Ba15SrO4F24 (Cm), (24-1) surface; r2SCAN; surface formation energy: 0.4 J m⁻²
LiAsF6 (R-3); r2SCAN+rVV10; heat of formation: -2.6 eV atom⁻¹
ordered CuGaTe1.5S0.5(101) (C2); RPBE; ΔE_C (RPBE): 4.39 eV
stannite Cu2HgGeTe4 (I-42m); r2SCAN+rVV10; average volume per atom: 28 Å3/atom
NdPd2Ge(100) (Pnma); r2SCAN; surface formation energy: 1.3 J m⁻²
YIrSi (Pnma); LDA; heat of formation: -1.1 eV atom⁻¹
Ba8Sb4H2O (I4/mmm); r2SCAN+rVV10; crystallographic density D_x: 5.25 g/cm3; ΔE vs. competing phases: 6 meV per atom; cohesive energy: 3.87 eV atom⁻¹
Li4Hf3S8 (R-3m); r2SCAN+rVV10; average volume per atom: 20 Å3/atom
ScReAl(013) (Imma); r2SCAN; WF: 4.2 eV
Mn5Al(102) (P2/m); r2SCAN (remark: perhaps lowered by a distortion); surface formation energy: 1.6 J m⁻²
MgHfSb (I4/mmm); r2SCAN; rigidity modulus: 41 GPa; Young's modulus of elasticity: 104 GPa
Sc2GeSe (R-3m); r2SCAN (remark: another defect is cheaper); ΔE for the lowest-energy site swap of two unlike atoms: 6.95 eV
anti-Ruddlesden-Popper Sr4Sb2O (I4/mmm); r2SCAN; heat of formation: -1.8 eV atom⁻¹
La2Zn5In (Cmcm); r2SCAN (remark: with most of the surface rearranged); elongation of the Wulff shape: 1.01; flatness of the equilibrium crystal shape: 1.02; Wulff-shape surface energy Σγ_hkl A_hkl/ΣA_hkl: 1.021 J m⁻²; E_f of a 5 nm nanoparticle: -0.262 eV atom⁻¹; sphericity Ψ of the equilibrium particle shape: 0.95
Sc4BiS2 (Pnma); r2SCAN+rVV10 (remark: the magnetic order is undecided); magnetic moment per atom: 0.1 μB per atom
CoSbS(100) (P2_13), NSP calculation; r2SCAN; VBM depth below vacuum: 5.0 eV